DFT results

| crystal | case | theory | closest bonding distance of adsorbate O to surface Cu [Å] | largest change in C–O bond distance upon adsorption [Å] |
|---|---|---|---|---|
| Si(OEt)4 adsorbed on bare Cu(111) | molecularly adsorbed at 0.67 per nm² | r2SCAN+rVV10 | 2.35 | 0.021 |